tetragonal HfNbSn intermetallic (I4/mmm) by N12 → wavenumber of the lowest-lying optical phonon at the Brillouin zone centre (negative if imaginary) 73.98 1/cm
Li2Cd2PSb (R3m) by DFT-PBEsol → wavenumber of the lowest-lying optical phonon at the Brillouin zone centre (negative if imaginary) 47.48 1/cm
tetragonal La2GeMoO8 (I-4), +2.4% equibiaxial strain in (001), other strain components zero by DFT-HSE06 → theoretical lowest direct bandgap 3.950 eV
monoclinic CaO4 (calcium oxide) (P2/m) by DFT (LDA) → volume 12 Å3/atom
monoclinic NbMnTe4 (niobium manganese telluride) (P2/m) by DFT-HSE06 → density of states N(E) averaged over approximately E_F ± 0.2 eV 0.288 states/eV per atom, DOS spin polarization near E_F 58.57 %, largest local magnetic moment (spin contribution) 4.179 μ_B
monoclinic NaLiZrSe3 (sodium lithium zirconium selenide) (C2/m), biaxially strained by -0.8% in the (001) plane by DFT-r2SCAN → volume 22 Å3/atom
monoclinic Ca4PNBr2 (P2/m) by r²SCAN+SOC (remark: doubtful) → m_h* (harmonic average over directions) 0.805 m_e
Al7P2As3N2 (R3m) by SevenNet-l3i5 (machine-learned potential) (remark: without LO-TO splitting) → highest Γ-point phonon frequency 633 1/cm
Y3Tl3S3TeSe2 (Cm) by rev-vdW-DF2 → volume 28 Å3/atom
trigonal Sr2SiN2F2 (P-3m1) by DFT-r2SCAN → heat of formation -2.2 eV/atom
CsCaLaBr6 (P312) by DFT-PBEsol → theoretical lowest direct bandgap 4.177 eV
rhombohedral Ir4NiSi2 (iridium nickel silicide) (R-3m) by DFT-PBEsol (remark: without LO-TO splitting) → highest Γ-point phonon frequency 362 1/cm
orthorhombic ordered Ta0.2Nb0.8N (Amm2) by DFT-r2SCAN → density of states N(E) averaged over approximately E_F ± 0.2 eV 0.071 states/eV per atom
tetragonal ordered Cs0.5Rb0.5CdP (P4mm), biaxially strained by +0.8% in the (001) plane by PET-MAD-S 1.6+D3(BJ) (machine-learned potential) → volume 28 Å3/atom
tetragonal VPd2Ni intermetallic (P4/mmm), with the lattice vectors of VPd2Au by PBEsol+SOC → theoretical band gap 0.0 eV
VTi3Si2Ge2 (Pm), on the lattice of ZrTi3Si2Ge2 by DFT-r2SCAN → bulk resistivity at room temperature 59 uOhm cm
tetragonal NiPt5Fe2 intermetallic (I4/mmm) by DFT-HSE06 → volume 14 Å3/atom
tetragonal Mg2Y3Sc intermetallic (P4/mmm), uniaxially strained by -1.5% along [100] by DFT-PBEsol → density of states N(E) averaged over approximately E_F ± 0.2 eV 1.433 states/eV per atom, E_strained − E_unstrained 0.485 meV/atom, σ_uniaxial (tensile > 0) -0.461 GPa
γ′-Ni3Al (Pm-3m), -1% uniaxial strain along [001] by EAM (force field) (remark: without LO-TO splitting) → highest Γ-point phonon frequency 375 1/cm
orthorhombic ordered HfTa0.5Nb0.5C2 (Cmmm) by HSE12s+SOC → theoretical band gap 0.0 eV
orthorhombic Ga2BP3 (Imm2) by DFT-r2SCAN → volume 17 Å3/atom
Cs2Y2MgZnSe6 (Amm2) by DFT (LDA) (remark: doubtful: it includes the strain energy of another functional's geometry) → heat of formation -1.6 eV/atom
cubic MnRu2Bi intermetallic (Fm-3m) by r²SCAN+rVV10 → density of states N(E) averaged over approximately E_F ± 0.2 eV 0.663 states/eV per atom, average band velocity magnitude at E_F 3.298 10⁵ m/s, DOS spin polarization near E_F 81.92 %, largest local magnetic moment (spin contribution) 3.912 μ_B
rhombohedral Sc3In3GaN7 (scandium indium gallium nitride) (R3m), biaxially strained by -0.5% in the (0001) plane by DFT-r2SCAN → low-frequency dielectric constant 46